With r2SCAN+rVV10, we obtain for monolayer CdI₂ stacked on monolayer HfSSe an E_bind of 11.4 meV Å⁻², a separation between the two sheets of 3.63 Å and an interface dipole barrier of -0.0963 eV.
With r2SCAN, we obtain for the (100) surface of Sr7In3O2 (Cmmm) a work function φ of 2.63 eV.
With r2SCAN+rVV10, we obtain for fcc Al(111) deposited on orthorhombic Mg₂SiO₄(010) (remark: this method failed a lab check: work of separation) a work per unit area to separate the interface into two free surfaces of 1.13 J m-2.
Calculations on P213 PtAl(100) on Fm-3m CaO(100) with r2SCAN+rVV10 (remark: this method failed a lab check: work of separation) yield a work per unit area to separate the interface into two free surfaces of 1.61 J m-2.
With r2SCAN, we obtain for Mg₂TiO₄ (Cmmm, orthorhombic) a theoretical band-gap energy of 3.47 eV.
Calculations on a Ti₂GaN MAX phase(101̄2) slab with r2SCAN yield a surface energy per unit area of 2.15 J m-2.
With r2SCAN+rVV10, we obtain for Heusler Co₂MnSn(100) deposited on cubic NaBr(100) a shortest distance across the interface of 2.89 Å and a potential step due to the interface dipole of 1.31 eV.
With HSE06+SOC, we obtain for In₀.₃₇₅Ga₀.₆₂₅As₀.₈₁₂₅Sb₀.₁₈₇₅/AlAs on a (001) In₀.₄₉Ga₀.₅₁As substrate a ΔE_c (AlAs relative to In₀.₃₇₅Ga₀.₆₂₅As₀.₈₁₂₅Sb₀.₁₈₇₅) of 0.506 eV, a ΔE_v (In₀.₃₇₅Ga₀.₆₂₅As₀.₈₁₂₅Sb₀.₁₈₇₅ relative to AlAs) of 0.653 eV, a theoretical E_g(In₀.₃₇₅Ga₀.₆₂₅As₀.₈₁₂₅Sb₀.₁₈₇₅) of 0.513 eV and a theoretical E_g(AlAs) of 1.67 eV.
With r2SCAN with HSE06 band edges, we obtain for Zr/CdSe(0001) (remark: this method failed a lab check: a barrier's change between two contacts on one III–V crystal; this method failed a lab check: a barrier's change between two nitrides or other such compounds on Si or Ge) a Schottky barrier to the conduction band of -0.654 eV and a Schottky barrier to the valence band of 2.07 eV.
Calculations on Hf₂WC₃ (P6₃/mmc, hexagonal) with r2SCAN yield a formation energy from the elements of -0.77 eV atom⁻¹.
With r2SCAN, we obtain for BiMgZnInO6 (R3) an energy relative to the most stable decomposition products of 14 meV per atom.
With r2SCAN+rVV10, we obtain for P63/mmc Dy(0001) on I41/amd YVO4(100) a shortest distance across the interface of 2.24 Å and a potential step due to the interface dipole of -1.09 eV.
Calculations on cubic RbCaF₃(100) deposited on cubic SrTiO₃(100) with r2SCAN+rVV10 yield a work per unit area to separate the interface into two free surfaces of 1.13 J m-2, a shortest distance across the interface of 2.02 Å and a potential step due to the interface dipole of -1.72 eV.
Calculations on monolayer SnS stacked on monolayer SnSe with r2SCAN+rVV10 yield an E_bind of 22.5 meV Å⁻², a separation between the two sheets of 3.24 Å and an interface dipole barrier of -0.0309 eV.
Calculations on tetragonal TiAlN₂(001) [rock salt (100)] deposited on cubic Co₂MnSi(111) with r2SCAN+rVV10 yield a work per unit area to separate the interface into two free surfaces of 3.70 J m-2, a shortest distance across the interface of 1.98 Å and a ΔΦ (TiAlN₂ relative to Co₂MnSi) of -2.33 eV.
With r2SCAN+rVV10 with HSE06 band edges, we obtain for monolayer WSSe stacked on monolayer W₀.₅Mo₀.₅S₂ (remark: this method failed a lab check: barrier for holes) a ΔE_v (W0.5Mo0.5S2 relative to WSSe) of -0.794 eV.